First-principles data

As$_{2}$Cu$_{2}$Sc (P-3m1, No. 164); r2SCAN+rVV10; magnetization M 0.00 μB per atom